Formula & System & Theory & Remark & Strongest-binding-site segregation energy, relative to the most stable site in bulk Ru (negative if bound) [eV] \\
\hline
hcp Ru (10$\bar{1}$1)[1$\bar{2}$10] symmetrical tilt grain boundary containing Sn & solute coverage 1.52 atoms/nm² & RPBE & the same calculation in r2SCAN missed its lab check & -0.23 \\